Simulation summary

Within DFT (r2SCAN), neutral V_Nb in monoclinic GaNbO₄ (gallium niobate) (C2/m, No. 12) (Nb-rich conditions) is found to have a formation energy of the unrelaxed defect of 18.85 eV and a ΔM_net of 1 Bohr magnetons.
Within DFT (r2SCAN), neutral V_Ag in defect pyrochlore silver antimonate (Ag-rich conditions) (remark: Another defect let the crystal relax to a form that is 4 meV per atom lower, so the crystal is unstable at 0 K, and these numbers are for the undistorted form) is found to have a formation energy of the unrelaxed defect of 1.73 eV.
Neutral V_Hf in full-Heusler Ni₂HfSn (Fm3̄m, No. 225) (Hf-rich conditions) was studied in DFT (r2SCAN), where its formation energy of the unrelaxed defect equals 2.86 eV and its ΔM_net equals 0.0 Bohr magnetons.
Within DFT (r2SCAN), a neutral Ga vacancy in ZrNiGa (P-62m) (Ga-rich) is found to have a formation energy of the unrelaxed defect of 3.25 eV and a ΔM_net of 0.0 Bohr magnetons.
Neutral V_As in hexagonal Ba₂Mo₃As₃ (P6̄m2, No. 187) (Wyckoff 3j, x = 0.49, y = 0.51, z = 0, arsenic-rich growth) was studied in DFT (r2SCAN), where its formation energy of the unrelaxed defect equals 3.57 eV and its ΔM_net equals 0.0 Bohr magnetons.
Within DFT (r2SCAN), a neutral Rb vacancy in RbNdP4O12 (C2/c) (Rb-rich) is found to have a formation energy of the unrelaxed defect of 6.31 eV and a change in the non-4f part of the net moment of 1 Bohr magnetons.
Within DFT (r2SCAN), neutral V_La in tetragonal LaRu₂Ge₂ (I4/mmm, No. 139) (La-rich conditions) is found to have a formation energy of the unrelaxed defect of 4.95 eV and a ΔM_net of 0.0 Bohr magnetons.
Within DFT (r2SCAN), neutral V_Sc in rhombohedral Sr₃Sc(BO₃)₃ (R3̄, No. 148) (3b lattice site, (x, y, z) = (0, 0, 0.5), Sc-rich chemical potential limit) is found to have a formation energy of the unrelaxed defect of 14.71 eV and a ΔM_net of 3 Bohr magnetons.